Relaxed structures from a DFT study of these cases:
- an O vacancy with added 2 H near the interface of SiO2 on Si(001) (model 2)
- an O vacancy near the interface of SiO2 on Si(001) (model 2)

They can include metastable forms and reference structures, such as a clean host or a free molecule. Learned potentials proposed many of the starting structures, and made any amorphous part.

A periodic cell (H8O83Si167, charge +2), relaxed in r2SCAN:
258
Lattice="12.1738 0 0 0 12.1738 0 0.0833 -0.0539 29.9199" pbc="T T T"
H 12.103 8.19 0.059
Si 9.049 6.963 0.239
Si 7.012 10.756 0.547
Si 4.101 5.256 0.682
O 7.83 7.939 0.696
Si 0.928 0.413 0.821
O 8.595 5.58 0.945
H 3.515 1.236 1.135
Si 10.057 3.014 1.1
O 3.87 6.81 1.064
Si 11.154 7.762 1.101
O 2.039 11.428 1.145
Si 4.9 1.767 1.224
Si 0.018 4.098 1.226
Si 10.901 11.648 1.259
O 2.984 9.106 1.89
Si 7.302 8.859 1.96
Si 6.141 0.065 2.214
Si 8.73 4.592 2.242
Si 1.131 2.338 2.3
Si 4.732 3.764 2.378
Si 3.539 7.658 2.417
Si 9.918 1.153 2.487
Si 12.052 6.072 2.464
Si 10.989 9.663 2.469
Si 2.509 10.57 2.454
Si 6.735 4.273 3.538
Si 5.583 8.006 3.516
Si 7.926 0.665 3.636
Si 9.029 9.196 3.628
Si 4.351 11.501 3.614
Si 2.954 3.006 3.682
Si 1.795 6.678 3.702
Si 10.276 5.461 3.825
Si 0.634 10.227 3.828
Si 11.646 1.815 3.876
Si 6.132 6.128 4.894
Si 3.678 1.165 4.973
Si 7.309 2.48 4.99
Si 2.394 4.842 5.048
Si 9.64 7.354 5.042
Si 4.938 9.72 5.017
Si 8.492 11 5.019
Si 0.05 12.11 5.128
Si 10.975 3.658 5.157
Si 1.223 8.432 5.163
Si 5.489 1.828 6.344
Si 4.296 5.48 6.303
Si 1.898 0.565 6.413
Si 9.116 3.033 6.421
Si 7.862 6.7 6.399
Si 11.505 7.888 6.429
Si 3.105 9.095 6.398
Si 6.706 10.36 6.403
Si 10.338 11.541 6.401
Si 0.622 4.272 6.482
Si 6.101 0.013 7.732
Si 4.888 3.657 7.707
Si 3.686 7.271 7.737
Si 9.746 1.194 7.756
Si 1.258 2.4 7.764
Si 8.509 4.871 7.759
Si 12.149 6.09 7.811
Si 7.286 8.526 7.757
Si 10.944 9.729 7.775
Si 2.488 10.921 7.765
Si 7.929 0.58 9.101
Si 11.594 1.775 9.107
Si 3.076 3.039 9.106
Si 6.695 4.244 9.113
Si 10.329 5.456 9.146
Si 1.842 6.715 9.112
Si 5.477 7.91 9.12
Si 9.115 9.112 9.111
Si 0.634 10.33 9.104
Si 4.299 11.569 9.11
Si 2.458 4.876 10.446
Si 3.677 1.205 10.479
Si 7.299 2.385 10.453
Si 10.96 3.593 10.454
Si 6.106 6.089 10.462
Si 9.738 7.312 10.477
Si 1.243 8.536 10.495
Si 4.883 9.752 10.471
Si 8.535 10.938 10.473
Si 0.036 12.132 10.495
Si 9.131 2.952 11.796
Si 0.62 4.248 11.775
Si 4.283 5.487 11.811
Si 7.919 6.719 11.827
Si 11.559 7.937 11.833
Si 3.07 9.179 11.85
Si 6.711 10.355 11.825
Si 10.381 11.482 11.842
Si 1.874 0.555 11.863
Si 5.495 1.791 11.852
Si 1.296 2.449 13.124
Si 8.518 4.816 13.068
Si 12.153 6.074 13.106
Si 3.709 7.34 13.141
Si 9.731 1.115 13.173
Si 4.907 3.653 13.16
Si 7.355 8.579 13.193
Si 6.027 12.116 13.237
Si 10.996 9.711 13.306
Si 2.463 10.934 13.326
Si 11.639 1.738 14.405
Si 10.287 5.445 14.426
Si 1.82 6.738 14.369
Si 3.11 3.038 14.523
Si 6.745 4.29 14.494
Si 5.538 7.965 14.517
Si 7.898 0.455 14.55
Si 9.143 9.117 14.664
Si 0.645 10.303 14.724
Si 4.285 11.497 14.751
Si 11.087 3.637 15.69
Si 2.574 4.997 15.692
Si 7.371 2.42 15.765
Si 6.369 6.206 15.818
Si 9.415 7.096 15.866
Si 0.074 0.091 15.959
Si 3.692 1.27 15.988
Si 1.172 8.333 15.97
Si 4.867 9.581 16.125
Si 8.483 10.908 16.113
O 7.888 6.633 16.447
Si 9.485 2.333 16.698
Si 0.663 4.51 16.977
Si 4.243 6.054 17.032
Si 10.186 0.099 17.128
Si 11.486 7.297 17.126
Si 5.588 2.01 17.216
Si 3.215 8.236 17.292
Si 1.816 0.897 17.367
O 12.104 5.85 17.614
Si 6.74 9.998 17.578
O 5.403 3.387 18.076
H 2.164 11.939 18.26
O 6.145 1.007 18.406
Si 1.493 2.999 18.526
O 11.296 8.13 18.505
Si 4.304 4.43 18.696
H 9.014 4.05 18.903
O 2.994 8.546 18.891
O 2.955 3.57 19.007
Si 6.036 11.679 19.062
O 9.846 10.197 19.25
Si 10.518 11.662 19.348
O 8.809 7.862 19.431
Si 7.265 8.436 19.408
H 7.159 2.095 19.541
O 6.242 7.174 19.597
Si 10.218 8.66 19.564
O 4.538 11.477 19.633
O 0.521 2.979 19.827
O 12.064 11.668 19.844
O 4.913 4.947 20.105
O 7.905 2.151 20.193
Si 8.942 3.562 20.283
O 7.052 11.848 20.351
O 9.668 0.237 20.529
Si 2.913 8.36 20.501
H 7.09 9.285 20.611
Si 5.337 6.388 20.713
O 2.305 0.058 20.816
O 10.287 2.912 20.83
O 1.409 7.973 20.934
Si 8.185 0.596 20.979
O 4.002 7.259 21.004
O 10.944 8.659 20.989
Si 3.647 11.319 20.986
Si 11.882 2.765 21.195
O 3.268 9.771 21.184
Si 0.731 12.096 21.185
O 8.242 4.6 21.251
O 0.085 1.3 21.74
Si 12.176 7.915 21.735
O 11.721 6.366 21.778
O 6.21 6.03 22.038
O 4.549 11.769 22.232
O 12.186 3.841 22.327
O 0.625 10.967 22.301
H 8.072 0.825 22.412
Si 7.224 4.857 22.518
O 6.523 3.42 22.803
Si 11.942 5.301 22.966
O 0.083 8.624 23.193
Si 12.192 10.202 23.582
O 1.08 5.778 23.744
Si 4.567 0.01 23.798
O 4.917 1.581 23.805
O 8.087 5.274 23.809
O 10.682 10.757 23.785
O 10.688 5.35 23.958
Si 6.059 2.642 24.17
O 3.105 11.888 24.412
O 5.691 11.393 24.622
O 9.508 3.19 24.725
Si 9.378 4.808 24.698
O 8.182 10.654 24.764
O 7.302 1.852 24.853
O 0.935 10.484 24.885
O 3.18 5.201 25.032
O 5.531 6.366 24.973
O 6.305 8.876 24.951
Si 9.703 11.103 25.036
O 5.451 3.76 25.139
O 9.643 0.55 25.218
Si 1.597 5.399 25.217
Si 6.707 10.387 25.357
Si 8.814 1.924 25.461
Si 4.681 5.111 25.544
Si 2.36 10.966 25.508
O 0.901 3.979 25.621
Si 6.026 7.602 25.891
O 3.291 9.702 25.895
O 9.262 5.443 26.174
O 1.241 6.626 26.21
O 10.292 10.188 26.225
O 2.882 2.489 26.503
O 7.379 7.227 26.688
O 0.419 1.558 26.831
Si 1.343 2.912 26.77
O 2.126 11.765 26.887
O 8.765 2.245 27.034
O 4.861 7.929 26.962
O 6.651 10.538 26.983
H 3.575 2.592 27.165
O 4.685 5.182 27.156
Si 8.265 6.03 27.312
Si 3.716 9.003 27.306
O 11.999 8.509 27.506
Si 1.07 7.436 27.607
Si 11.106 9.877 27.581
Si 0.878 0.234 27.682
O 7.277 4.82 27.763
O 2.411 8.294 27.941
O 11.984 11.212 27.862
O 5.409 2.922 28.08
O 1.153 3.693 28.154
Si 5.744 4.515 28.168
O 5.499 0.304 28.263
O 4.392 10.075 28.328
Si 5.815 10.875 28.365
O 9.262 0.159 28.501
Si 8.863 1.729 28.55
O 9.116 6.623 28.553
O 0.903 6.279 28.746
O 9.976 9.79 28.763
Si 5.849 1.684 29.045
O 1.263 0.749 29.172
O 7.442 1.839 29.304
Si 1.306 4.79 29.309
O 9.871 2.652 29.411
O 5.489 5.121 29.634
Si 9.373 11.099 29.589
O 2.873 4.73 29.771

A periodic cell (H8O83Si167, charge +2), relaxed in r2SCAN:
258
Lattice="12.1738 0 0 0 12.1738 0 0.0833 -0.0539 29.9199" pbc="T T T"
H 12.102 8.179 0.072
Si 9.038 6.937 0.243
Si 6.993 10.727 0.535
Si 4.114 5.237 0.686
O 7.822 7.892 0.745
Si 0.927 0.386 0.82
O 8.613 5.534 0.934
H 3.512 1.214 1.149
Si 10.065 2.979 1.1
O 3.901 6.794 1.081
Si 11.147 7.734 1.099
Si 4.899 1.743 1.215
Si 0.024 4.064 1.221
O 2.033 11.399 1.158
Si 10.897 11.618 1.258
O 2.98 9.079 1.912
Si 7.292 8.848 1.968
Si 6.142 0.039 2.204
Si 8.738 4.56 2.239
Si 1.137 2.308 2.299
Si 4.742 3.736 2.375
Si 3.549 7.635 2.425
Si 9.919 1.116 2.492
Si 12.056 6.041 2.454
Si 10.982 9.63 2.469
Si 2.509 10.547 2.462
Si 6.742 4.247 3.533
Si 5.59 7.987 3.54
Si 7.926 0.639 3.635
Si 9.024 9.178 3.641
Si 4.36 11.482 3.617
Si 2.962 2.977 3.674
Si 1.79 6.641 3.703
Si 10.281 5.435 3.821
Si 0.621 10.202 3.836
Si 11.649 1.793 3.873
Si 6.145 6.102 4.892
Si 3.689 1.141 4.974
Si 7.318 2.456 4.987
Si 2.41 4.807 5.041
Si 9.649 7.326 5.033
Si 4.942 9.701 5.021
Si 8.497 10.981 5.025
Si 0.051 12.083 5.131
Si 10.989 3.636 5.157
Si 1.235 8.4 5.155
Si 5.501 1.809 6.341
Si 4.302 5.457 6.295
Si 1.906 0.551 6.408
Si 9.122 3.016 6.415
Si 7.866 6.683 6.401
Si 11.503 7.869 6.426
Si 3.104 9.078 6.4
Si 6.715 10.346 6.409
Si 10.343 11.526 6.41
Si 0.632 4.255 6.477
Si 6.115 -0.006 7.732
Si 4.907 3.639 7.697
Si 8.526 4.856 7.748
Si 3.699 7.244 7.724
Si 9.758 1.182 7.756
Si 1.278 2.384 7.758
Si 12.173 6.074 7.802
Si 7.3 8.508 7.754
Si 10.957 9.704 7.773
Si 2.494 10.898 7.763
Si 7.941 0.572 9.1
Si 11.61 1.771 9.097
Si 3.095 3.031 9.092
Si 6.705 4.232 9.102
Si 10.334 5.453 9.133
Si 1.851 6.711 9.102
Si 5.477 7.894 9.106
Si 9.122 9.107 9.116
Si 0.643 10.32 9.101
Si 4.313 11.557 9.097
Si 7.319 2.382 10.443
Si 10.98 3.594 10.433
Si 2.483 4.87 10.427
Si 6.13 6.08 10.443
Si 3.709 1.192 10.453
Si 9.76 7.3 10.471
Si 1.257 8.52 10.492
Si 4.895 9.724 10.457
Si 8.555 10.932 10.474
Si 0.053 12.123 10.483
Si 0.631 4.258 11.744
Si 1.911 0.555 11.821
Si 5.512 1.789 11.841
Si 9.15 2.95 11.784
Si 4.299 5.488 11.795
Si 7.925 6.715 11.818
Si 11.573 7.939 11.828
Si 3.078 9.178 11.841
Si 6.712 10.349 11.8
Si 10.402 11.496 11.839
Si 1.323 2.442 13.052
Si 4.946 3.665 13.14
Si 8.547 4.815 13.053
Si 12.165 6.067 13.097
Si 3.734 7.331 13.135
Si 9.765 1.125 13.175
Si 7.376 8.576 13.174
Si 6.054 12.104 13.207
Si 11.018 9.718 13.293
Si 2.491 10.941 13.302
Si 11.701 1.783 14.361
Si 10.313 5.413 14.423
Si 1.823 6.752 14.358
Si 7.897 0.468 14.522
Si 3.1 3.073 14.458
Si 6.778 4.267 14.493
Si 5.549 7.989 14.505
Si 9.159 9.132 14.639
Si 0.673 10.336 14.696
Si 4.307 11.527 14.726
Si 11.093 3.585 15.679
Si 2.594 5.01 15.678
Si 7.449 2.397 15.751
Si 6.403 6.209 15.784
Si 9.445 7.099 15.827
Si 0.102 0.124 15.915
Si 3.703 1.332 15.907
Si 1.199 8.364 15.943
Si 4.903 9.614 16.12
Si 8.5 10.921 16.084
O 7.915 6.648 16.396
Si 9.498 2.365 16.895
Si 0.642 4.532 16.955
Si 4.27 6.08 17.001
Si 10.22 0.107 17.062
Si 5.609 2.054 17.129
Si 11.503 7.343 17.097
Si 1.848 0.952 17.314
Si 3.246 8.26 17.271
O 12.135 5.905 17.582
Si 6.775 10.016 17.583
O 5.453 3.434 17.976
O 5.941 0.888 18.178
H 2.243 12.007 18.206
H 9.416 2.824 18.283
O 11.301 8.238 18.427
Si 1.55 3.053 18.511
Si 4.388 4.448 18.665
O 3.03 3.601 18.936
O 3.015 8.536 18.87
Si 6.029 11.71 19.044
H 8.844 4.484 19.187
O 9.81 10.245 19.287
Si 10.488 11.718 19.311
O 8.849 7.876 19.393
Si 7.311 8.458 19.4
Si 10.234 8.715 19.534
O 6.285 7.204 19.61
O 4.552 11.403 19.644
O 12.042 11.683 19.813
O 0.665 3.045 19.856
O 4.978 4.971 20.073
O 7.919 2.375 20.341
O 7.059 12.014 20.256
O 9.641 0.406 20.377
Si 8.899 3.677 20.404
Si 2.927 8.341 20.485
H 7.156 9.336 20.584
O 10.389 3.121 20.708
Si 5.386 6.402 20.719
O 2.295 0.049 20.778
Si 8.16 0.854 20.87
O 1.429 7.907 20.897
O 10.992 8.663 20.938
O 4.036 7.262 20.988
Si 3.629 11.3 20.972
Si 0.71 12.133 21.143
Si 11.907 2.839 21.157
O 3.219 9.757 21.183
O 8.424 4.668 21.582
O 0.073 1.346 21.674
Si 12.197 7.902 21.701
O 11.707 6.369 21.784
O 6.231 6.057 22.062
O 4.51 11.744 22.238
H 8.102 0.783 22.333
O 0.601 11.032 22.295
O 12.231 3.845 22.362
Si 7.233 4.905 22.639
O 6.464 3.494 22.886
Si 11.903 5.298 22.968
O 0.118 8.644 23.144
Si 12.191 10.215 23.546
Si 4.557 0 23.79
O 4.905 1.568 23.81
O 1.014 5.8 23.789
O 10.672 10.731 23.788
O 10.622 5.346 23.934
O 7.974 5.312 24.027
Si 6.024 2.646 24.197
O 3.105 11.883 24.437
O 5.679 11.375 24.621
Si 9.352 4.811 24.741
O 9.485 3.19 24.752
O 8.175 10.608 24.775
O 7.265 1.858 24.894
O 6.277 8.849 24.946
O 0.923 10.477 24.87
O 5.457 6.345 24.983
Si 9.689 11.087 25.024
O 3.121 5.161 25.082
O 9.609 0.532 25.222
O 5.377 3.71 25.218
Si 1.541 5.384 25.239
Si 6.691 10.36 25.338
Si 8.788 1.913 25.456
Si 2.342 10.95 25.501
Si 4.63 5.084 25.57
O 0.838 3.967 25.651
Si 6 7.574 25.882
O 3.264 9.68 25.904
O 9.328 5.423 26.243
O 1.21 6.607 26.248
O 10.284 10.191 26.236
O 2.829 2.412 26.491
O 7.365 7.186 26.66
Si 1.31 2.887 26.77
O 0.375 1.542 26.863
O 2.092 11.733 26.892
O 8.758 2.218 27.043
O 4.863 7.923 26.982
O 6.634 10.509 26.976
H 3.56 2.61 27.085
O 4.66 5.182 27.189
Si 8.265 6.015 27.306
Si 3.702 8.986 27.308
O 11.988 8.499 27.539
Si 1.059 7.426 27.63
Si 11.091 9.865 27.584
Si 0.857 0.213 27.688
O 7.275 4.805 27.768
O 11.96 11.198 27.907
O 2.405 8.275 27.965
O 5.404 2.912 28.086
O 1.183 3.673 28.165
Si 5.742 4.505 28.165
O 5.501 0.287 28.263
O 4.371 10.067 28.335
Si 5.797 10.855 28.34
O 9.245 0.133 28.52
Si 8.854 1.707 28.55
O 9.081 6.638 28.563
O 0.897 6.269 28.781
O 9.958 9.76 28.772
Si 5.849 1.67 29.034
O 1.262 0.725 29.18
O 7.438 1.823 29.319
Si 1.312 4.776 29.31
O 9.873 2.615 29.42
O 5.501 5.095 29.646
Si 9.36 11.068 29.588
O 2.869 4.726 29.807

A periodic cell (H8O83Si167), relaxed in r2SCAN:
258
Lattice="12.1738 0 0 0 12.1738 0 0.0833 -0.0539 29.9199" pbc="T T T"
H 12.091 8.174 0.053
Si 9.03 6.958 0.244
Si 6.993 10.747 0.557
Si 4.1 5.252 0.704
O 7.814 7.928 0.713
Si 0.929 0.405 0.831
O 8.591 5.568 0.946
Si 10.043 2.999 1.093
O 3.89 6.814 1.068
Si 11.144 7.75 1.098
H 3.512 1.229 1.16
Si 4.896 1.762 1.237
Si 0.007 4.08 1.225
O 2.041 11.42 1.15
Si 10.897 11.638 1.256
O 2.992 9.104 1.89
Si 7.295 8.857 1.977
Si 6.14 0.061 2.224
Si 8.729 4.581 2.245
Si 1.13 2.33 2.305
Si 4.731 3.757 2.393
Si 3.545 7.656 2.423
Si 9.919 1.144 2.486
Si 12.05 6.06 2.458
Si 10.992 9.654 2.466
Si 2.514 10.565 2.461
Si 6.739 4.268 3.543
Si 5.584 8.004 3.526
Si 7.931 0.659 3.638
Si 9.036 9.191 3.628
Si 4.353 11.497 3.621
Si 2.952 2.999 3.69
Si 1.796 6.67 3.694
Si 10.277 5.453 3.823
Si 0.637 10.219 3.827
Si 11.646 1.808 3.878
Si 6.139 6.125 4.899
Si 3.685 1.162 4.979
Si 7.32 2.476 4.993
Si 2.398 4.839 5.048
Si 9.648 7.348 5.04
Si 4.946 9.72 5.023
Si 8.506 10.996 5.019
Si 0.059 12.104 5.127
Si 10.982 3.654 5.158
Si 1.231 8.425 5.16
Si 5.501 1.825 6.345
Si 4.303 5.475 6.301
Si 1.907 0.56 6.414
Si 9.126 3.03 6.424
Si 7.871 6.697 6.399
Si 11.515 7.882 6.424
Si 3.113 9.09 6.395
Si 6.723 10.356 6.399
Si 10.351 11.538 6.401
Si 0.629 4.269 6.483
Si 6.125 0.008 7.725
Si 4.904 3.658 7.705
Si 3.699 7.269 7.732
Si 9.764 1.192 7.756
Si 1.273 2.399 7.763
Si 8.521 4.871 7.759
Si 12.162 6.089 7.811
Si 7.302 8.526 7.757
Si 10.96 9.724 7.77
Si 2.505 10.917 7.763
Si 7.948 0.579 9.099
Si 11.612 1.775 9.108
Si 3.096 3.036 9.102
Si 6.711 4.244 9.114
Si 10.342 5.458 9.145
Si 1.858 6.715 9.106
Si 5.489 7.908 9.113
Si 9.133 9.112 9.109
Si 0.648 10.329 9.098
Si 4.327 11.56 9.096
Si 10.979 3.598 10.449
Si 2.48 4.879 10.438
Si 3.716 1.194 10.457
Si 7.324 2.386 10.45
Si 6.128 6.096 10.46
Si 9.757 7.316 10.477
Si 1.262 8.538 10.489
Si 4.904 9.746 10.466
Si 8.557 10.937 10.471
Si 0.058 12.128 10.492
Si 1.922 0.546 11.83
Si 5.521 1.786 11.844
Si 9.156 2.954 11.795
Si 0.645 4.249 11.76
Si 4.308 5.487 11.806
Si 7.94 6.727 11.831
Si 11.583 7.942 11.829
Si 3.088 9.18 11.847
Si 6.727 10.354 11.816
Si 10.398 11.49 11.843
Si 1.337 2.429 13.069
Si 4.949 3.656 13.149
Si 8.543 4.825 13.064
Si 12.175 6.077 13.096
Si 3.732 7.341 13.137
Si 9.758 1.122 13.178
Si 7.384 8.594 13.199
Si 6.064 12.112 13.228
Si 11.019 9.718 13.304
Si 2.485 10.937 13.324
Si 11.704 1.752 14.348
Si 10.326 5.431 14.415
Si 1.842 6.737 14.365
Si 7.899 0.496 14.548
Si 3.133 3.04 14.472
Si 6.784 4.27 14.497
Si 5.561 7.973 14.514
Si 9.17 9.149 14.678
Si 0.657 10.33 14.73
Si 4.311 11.508 14.738
Si 11.099 3.572 15.62
Si 2.6 4.982 15.668
Si 7.445 2.427 15.787
Si 6.396 6.202 15.799
Si 9.446 7.099 15.847
Si 3.722 1.301 15.945
Si 0.072 0.134 15.955
Si 1.194 8.342 15.96
Si 4.905 9.593 16.126
Si 8.523 10.973 16.117
O 7.916 6.64 16.418
Si 9.496 2.513 16.933
Si 0.667 4.452 16.901
Si 4.266 6.054 17.012
Si 10.187 0.231 17.139
Si 11.522 7.26 17.112
Si 5.623 2.03 17.171
Si 1.855 0.913 17.336
Si 3.243 8.237 17.276
O 12.147 5.81 17.538
Si 6.785 10.023 17.572
O 5.377 3.389 18.034
H 9.448 3.202 18.235
H 2.227 11.943 18.209
O 6.053 0.915 18.261
Si 1.513 3.011 18.505
O 11.369 7.991 18.55
Si 4.324 4.435 18.685
O 3.004 8.532 18.881
O 2.953 3.62 19.012
O 9.975 10.143 19.058
Si 6.064 11.696 19.062
Si 10.541 11.643 19.309
O 8.851 7.866 19.426
Si 7.313 8.451 19.367
O 6.268 7.202 19.54
Si 10.277 8.636 19.522
H 7.991 2.854 19.572
O 4.565 11.436 19.646
O 0.546 2.994 19.806
O 12.101 11.661 19.809
O 4.948 4.968 20.086
O 7.069 11.895 20.314
O 9.675 0.05 20.544
Si 2.937 8.348 20.491
H 7.136 9.289 20.581
O 10.276 2.848 20.679
Si 5.393 6.408 20.671
O 2.324 0.047 20.825
Si 8.671 2.949 20.86
O 1.44 7.936 20.944
O 4.054 7.273 20.991
O 10.984 8.714 20.964
Si 3.663 11.303 20.979
Si 11.823 2.756 21.119
O 3.254 9.761 21.189
Si 0.736 12.109 21.156
Si 8.254 0.144 21.32
O 8.31 4.379 21.53
O 0.103 1.317 21.703
Si 12.189 7.929 21.713
O 8.148 1.703 21.782
O 11.689 6.398 21.775
O 6.308 6.092 21.98
O 12.073 3.84 22.277
O 0.605 11.004 22.306
O 4.553 11.734 22.25
H 8.207 11.455 22.493
Si 7.189 4.871 22.593
O 6.266 3.583 22.924
Si 11.862 5.291 22.926
O 0.096 8.636 23.178
Si 12.178 10.211 23.564
O 1.008 5.713 23.741
Si 4.558 -0.014 23.803
O 4.86 1.562 23.845
O 10.659 10.735 23.798
O 7.981 5.3 23.945
O 10.611 5.373 23.933
Si 5.956 2.667 24.221
O 3.099 11.848 24.424
O 5.691 11.384 24.642
O 9.482 3.198 24.734
Si 9.333 4.817 24.715
O 8.171 10.564 24.839
O 7.24 1.905 24.864
O 0.907 10.478 24.889
O 5.446 6.322 25.002
O 6.238 8.846 24.959
Si 9.676 11.09 25.039
O 3.092 5.177 25.1
O 9.563 0.538 25.184
Si 1.504 5.367 25.222
O 5.322 3.686 25.294
Si 8.761 1.929 25.433
Si 6.672 10.347 25.377
Si 2.334 10.943 25.51
Si 4.595 5.081 25.606
O 0.813 3.952 25.657
Si 5.976 7.565 25.894
O 3.255 9.674 25.913
O 9.276 5.426 26.215
O 1.145 6.611 26.2
O 10.305 10.228 26.249
O 2.817 2.416 26.47
O 7.346 7.194 26.666
Si 1.299 2.878 26.778
O 0.368 1.53 26.867
O 2.1 11.744 26.891
O 8.742 2.222 27.021
O 4.838 7.912 26.991
O 6.597 10.497 27.007
H 3.546 2.578 27.078
O 4.622 5.195 27.221
Si 8.239 6.013 27.311
Si 3.681 8.977 27.322
O 11.962 8.492 27.526
Si 1.024 7.41 27.605
Si 11.089 9.872 27.604
Si 0.866 0.212 27.705
O 7.24 4.806 27.758
O 2.375 8.253 27.94
O 11.987 11.183 27.93
O 5.371 2.911 28.098
O 1.192 3.659 28.172
Si 5.712 4.503 28.184
O 5.457 0.282 28.28
O 4.343 10.052 28.355
Si 5.77 10.851 28.384
O 9.249 0.148 28.504
Si 8.841 1.717 28.536
O 9.068 6.626 28.559
O 0.874 6.246 28.741
O 9.946 9.778 28.774
Si 5.821 1.668 29.049
O 1.275 0.741 29.183
O 7.417 1.818 29.288
Si 1.301 4.769 29.318
O 9.842 2.644 29.404
Si 9.352 11.093 29.597
O 5.492 5.096 29.662
O 2.862 4.742 29.803
